| crystal | symmetry | system | functional | ΔE for the lowest-energy B↔Si site swap [eV] |
|---|---|---|---|---|
| B12Li5Si2 | #11 | elements: B and Si | DFT-r2SCAN | 1.65 |